Simulation summary

Compound, Case, Method, Remark, Result
amorphous ternary oxide containing indium and zinc in a mole ratio of 5 to 1, "O atom (bonded to 4 In; 3.17 Å from the defect) at an O vacancy with one H 2.3 Å away (charge -1; as H on metal; the missing O was bonded to 1 In and 2 Zn; the metals nearest to the vacant site are Zn at 1.5 Å, Zn at 1.6 Å, In at 1.8 Å, In at 3.0 Å and In at 3.7 Å)", HSE06 on r²SCAN geometries, "such values missed their lab check; a learned potential made the glass; it may ionize in a larger cell; metals trap two of the electrons, and in HSE06 such forms are almost never as stable as charge +1", ¹⁷O quadrupolar coupling constant C_Q 1.83 MHz
In₂O₃ with an amorphous structure, "O atom (bonded to 3 In at 2.06 to 2.35 Å), melt-quench model no. 5, without defects", LAK on r²SCAN geometries, such values missed their lab check; a learned potential made the glass, ¹⁷O quadrupolar coupling constant C_Q 4.44 MHz
a-InGaZnO (In:Ga:Zn = 3:2:1), "O atom (bonded to 1 In, 1 Ga and 1 Zn; 2.54 Å from the defect) at an O vacancy with one H 2.0 Å away (charge -1; as H on metal; the missing O was bonded to 3 In and 1 Ga; the metals nearest to the vacant site are Ga at 1.8 Å, In at 1.8 Å, In at 2.2 Å, In at 2.4 Å and Ga at 3.8 Å)", r²SCAN, "such values missed their lab check; a learned potential made the glass; it may ionize in a larger cell; metals trap two of the electrons, and in HSE06 such forms are almost never as stable as charge +1", ¹⁷O quadrupolar coupling constant C_Q 5.30 MHz; asymmetry ηQ of the quadrupole coupling tensor 0.27
amorphous Ga-Zn oxide (Ga:Zn = 1:1), "O atom (bonded to 1 Ga and 3 Zn; 2.84 Å from the defect) at an O vacancy (charge +2; the missing O was bonded to 2 Ga and 1 Zn; nearest metals Zn at 2.0 Å, Ga at 2.2 Å, Ga at 2.9 Å, Zn at 3.3 Å and Ga at 3.5 Å)", HSE06 on r²SCAN geometries, such values missed their lab check; a learned potential made the glass, ¹⁷O quadrupolar coupling constant C_Q 1.83 MHz
amorphous In-Ga-Zn oxide (In:Ga:Zn = 2:3:1), "O atom (bonded to 2 In and 2 Zn; 2.67 Å from the defect) at an O vacancy (charge +2; the missing O was bonded to 2 Ga and 1 Zn; nearest metals Zn at 2.2 Å, In at 2.5 Å, Ga at 2.7 Å, Ga at 3.0 Å and Zn at 3.2 Å)", LAK on r²SCAN geometries, such values missed their lab check; a learned potential made the glass, ¹⁷O quadrupolar coupling constant C_Q 3.73 MHz
amorphous ternary oxide containing indium and zinc in a mole ratio of 1 to 1, "O atom (bonded to 2 In and 1 Zn; 2.89 Å from the defect) at an O vacancy holding two H (charge +2; as one H on metal and a hydroxyl; the missing O was bonded to 3 In; nearest metals In at 1.9 Å, In at 2.3 Å, In at 2.7 Å, Zn at 3.3 Å and Zn at 3.4 Å)", LAK on r²SCAN geometries, such values missed their lab check; a learned potential made the glass; includes a lasting rearrangement of the glass, ¹⁷O quadrupolar coupling constant C_Q 4.62 MHz
amorphous ternary oxide containing gallium and zinc in a mole ratio of 1 to 2, "O atom (neighbours Zn at 1.87 Å (which has 3 O), Zn at 2.01 Å (4 O), Zn at 2.03 Å (3 O), Zn at 2.03 Å (5 O); 2.61 Å from the defect) at an O vacancy holding one H (charge +1; as H on metal; the missing O was bonded to 4 Zn; nearest metals Zn at 1.7 Å, Zn at 1.9 Å, Zn at 2.1 Å, Zn at 2.4 Å and Zn at 3.4 Å)", r²SCAN, such values missed their lab check; a learned potential made the glass, ¹⁷O quadrupolar coupling constant C_Q -3.29 MHz; asymmetry ηQ of the quadrupole coupling tensor 0.69
a-InGaZnO (In:Ga:Zn = 1:4:1), "O atom (bonded to 2 In, 1 Ga and 1 Zn at 1.96 to 2.23 Å), melt-quench model no. 8, without defects", r²SCAN with semicore states, such values missed their lab check; a learned potential made the glass, ¹⁷O quadrupolar coupling constant C_Q 2.04 MHz
amorphous ternary oxide containing indium and gallium in a mole ratio of 1 to 5, "O atom (bonded to 1 In and 2 Ga; 2.74 Å from the defect) at an O vacancy holding one H (charge +1; as H on metal; the missing O was bonded to 1 In and 2 Ga; nearest metals Ga at 1.9 Å, Ga at 2.1 Å, In at 2.2 Å, Ga at 3.6 Å and Ga at 3.6 Å)", LAK on r²SCAN geometries, such values missed their lab check; a learned potential made the glass, ¹⁷O quadrupolar coupling constant C_Q 3.80 MHz
amorphous ternary oxide containing indium and gallium in a mole ratio of 2 to 1, "O atom (bonded to 3 In and 1 Ga; 3.59 Å from the defect) at interstitial H (charge +1; as a hydroxyl; nearest metals In at 2.5 Å, In at 2.6 Å, In at 2.8 Å, Ga at 2.9 Å and In at 3.0 Å)", LAK on r²SCAN geometries, such values missed their lab check; a learned potential made the glass; includes a lasting rearrangement of the glass, ¹⁷O quadrupolar coupling constant C_Q 1.45 MHz
amorphous ternary oxide containing indium and zinc in a mole ratio of 2 to 1, "O atom (bonded to 3 In and 1 Zn; 3.41 Å from the defect) at interstitial H (charge -1; as a hydroxyl; nearest metals In at 2.4 Å, In at 2.6 Å, Zn at 2.7 Å, Zn at 2.7 Å and In at 2.8 Å)", HSE06 on r²SCAN geometries, "such values missed their lab check; a learned potential made the glass; it may ionize in a larger cell; metals trap two of the electrons, and in HSE06 such forms are almost never as stable as charge +1", ¹⁷O quadrupolar coupling constant C_Q -1.62 MHz
amorphous In-Zn oxide (In:Zn = 1:3), "O atom (bonded to 4 Zn; 3.26 Å from the defect) at an O vacancy with one H 3.0 Å away (charge -1; as H on metal; the missing O was bonded to 1 In and 3 Zn; the metals nearest to the vacant site are Zn at 1.4 Å, Zn at 1.5 Å, In at 2.1 Å, Zn at 2.5 Å and Zn at 3.2 Å)", LAK on r²SCAN geometries, "such values missed their lab check; a learned potential made the glass; it may ionize in a larger cell; metals trap two of the electrons, and in HSE06 such forms are almost never as stable as charge +1", ¹⁷O quadrupolar coupling constant C_Q -1.87 MHz
amorphous In-Ga-Zn oxide (In:Ga:Zn = 2:1:3), "O atom (bonded to 4 Zn; 2.92 Å from the defect) at an O vacancy (charge +2; the missing O was bonded to 1 In, 1 Ga and 2 Zn; nearest metals Zn at 2.1 Å, Zn at 2.3 Å, In at 2.4 Å, Ga at 2.4 Å and Zn at 3.3 Å)", HSE06 on r²SCAN geometries, such values missed their lab check; a learned potential made the glass, ¹⁷O quadrupolar coupling constant C_Q -2.77 MHz
a-InGaZnO (In:Ga:Zn = 1:1:4), "O atom (bonded to 2 In and 2 Zn; 2.90 Å from the defect) at an O vacancy holding two H (charge 0; as two H on metals; the missing O was bonded to 2 In and 2 Zn; nearest metals In at 2.0 Å, Zn at 2.1 Å, Zn at 2.2 Å, In at 2.9 Å and Ga at 3.1 Å)", LAK on r²SCAN geometries, such values missed their lab check; a learned potential made the glass, ¹⁷O quadrupolar coupling constant C_Q -3.52 MHz
amorphous ternary oxide containing gallium and zinc in a mole ratio of 5 to 1, "O atom (bonded to 3 Ga; 2.94 Å from the defect) at interstitial H (charge -1; as a hydroxyl; nearest metals Ga at 2.4 Å, Ga at 2.5 Å, Ga at 2.6 Å, Ga at 3.1 Å and Ga at 3.2 Å)", LAK on r²SCAN geometries, such values missed their lab check; a learned potential made the glass; metals trap two of the electrons; includes a lasting rearrangement of the glass, ¹⁷O quadrupolar coupling constant C_Q 4.48 MHz
amorphous ternary oxide containing gallium and zinc in a mole ratio of 1 to 5, "O atom (bonded to 2 Ga and 2 Zn; 3.13 Å from the defect) at an O vacancy holding one H (charge +1; as H on metal; the missing O was bonded to 1 Ga and 2 Zn; nearest metals Zn at 1.7 Å, Zn at 1.8 Å, Ga at 2.9 Å, Zn at 3.0 Å and Zn at 3.5 Å)", r²SCAN, such values missed their lab check; a learned potential made the glass, ¹⁷O quadrupolar coupling constant C_Q -1.75 MHz; asymmetry ηQ of the quadrupole coupling tensor 0.58
a-InGaZnO (In:Ga:Zn = 2:1:1), "O atom (bonded to 2 In and 2 Zn; 2.68 Å from the defect) at an O vacancy (charge 0; the missing O was bonded to 2 In, 1 Ga and 1 Zn; nearest metals Ga at 2.2 Å, Zn at 2.2 Å, In at 2.3 Å, In at 2.6 Å and In at 3.0 Å)", HSE06 on r²SCAN geometries, such values missed their lab check; a learned potential made the glass; includes a lasting rearrangement of the glass, ¹⁷O quadrupolar coupling constant C_Q 2.46 MHz
amorphous ternary oxide containing indium and zinc in a mole ratio of 1 to 2, "O atom (bonded to 2 In and 2 Zn; 3.70 Å from the defect) at interstitial H (charge +1; as a hydroxyl; nearest metals Zn at 2.4 Å, Zn at 2.4 Å, Zn at 2.5 Å, Zn at 2.6 Å and In at 2.8 Å)", r²SCAN, such values missed their lab check; a learned potential made the glass, ¹⁷O quadrupolar coupling constant C_Q -3.30 MHz; asymmetry ηQ of the quadrupole coupling tensor 0.34
amorphous In-Ga-Zn oxide (In:Ga:Zn = 1:3:2), "O atom (bonded to 3 Ga; 2.74 Å from the defect) at interstitial H (charge -1; as a hydroxyl; nearest metals Ga at 2.4 Å, Ga at 2.7 Å, Ga at 2.7 Å, Zn at 2.7 Å and Zn at 2.7 Å)", r²SCAN, "such values missed their lab check; a learned potential made the glass; metals trap two of the electrons, and in HSE06 such forms are almost never as stable as charge +1; includes a lasting rearrangement of the glass", ¹⁷O quadrupolar coupling constant C_Q 6.37 MHz; asymmetry ηQ of the quadrupole coupling tensor 0.37
amorphous ternary oxide containing indium and gallium in a mole ratio of 1 to 1, "O atom (bonded to 2 In and 1 Ga; 3.75 Å from the defect) at interstitial H (charge +1; as a hydroxyl; nearest metals In at 2.7 Å, In at 2.7 Å, In at 2.8 Å, Ga at 3.0 Å and Ga at 3.4 Å)", LAK on r²SCAN geometries, such values missed their lab check; a learned potential made the glass, ¹⁷O quadrupolar coupling constant C_Q 6.05 MHz
amorphous In-Ga-Zn oxide (In:Ga:Zn = 10:1:1), "O atom (bonded to 3 In; 3.02 Å from the defect) at an O vacancy (charge +2; the missing O was bonded to 3 In; nearest metals In at 1.8 Å, In at 2.4 Å, In at 2.5 Å, In at 3.2 Å and In at 3.3 Å)", HSE06 on r²SCAN geometries, such values missed their lab check; a learned potential made the glass, ¹⁷O quadrupolar coupling constant C_Q 4.92 MHz
amorphous In-Ga-Zn oxide (In:Ga:Zn = 5:1:6), "O atom (bonded to 2 In and 1 Ga; 3.18 Å from the defect) at an O vacancy with one H 3.2 Å away (charge -1; as H on metal; the missing O was bonded to 1 In, 1 Ga and 1 Zn; the metals nearest to the vacant site are In at 1.7 Å, In at 2.0 Å, In at 2.3 Å, Zn at 2.3 Å and Zn at 3.7 Å)", LAK on r²SCAN geometries, "such values missed their lab check; a learned potential made the glass; the structure isn't a minimum in HSE06; metals trap two of the electrons, and in HSE06 such forms are almost never as stable as charge +1", ¹⁷O quadrupolar coupling constant C_Q 3.46 MHz
low-density amorphous structure of InGaZnO₄ at 5.24 grams per cubic centimetre, "O atom (bonded to 1 In, 1 Ga and 2 Zn; 2.69 Å from the defect) at an O vacancy with one H 3.9 Å away (charge -1; as H on metal; the missing O was bonded to 2 In and 1 Ga; the metals nearest to the vacant site are In at 1.6 Å, In at 2.0 Å, In at 2.9 Å, In at 3.5 Å and Ga at 3.5 Å)", LAK on r²SCAN geometries, "such values missed their lab check; a learned potential made the glass; metals trap two of the electrons, and in HSE06 such forms are almost never as stable as charge +1", ¹⁷O quadrupolar coupling constant C_Q -1.59 MHz
amorphous ternary oxide containing indium and gallium in a mole ratio of 1 to 2, "O atom (bonded to 1 In and 3 Ga at 1.94 to 2.29 Å), melt-quench model no. 3, without defects", r²SCAN with semicore states, such values missed their lab check; a learned potential made the glass, ¹⁷O quadrupolar coupling constant C_Q 3.17 MHz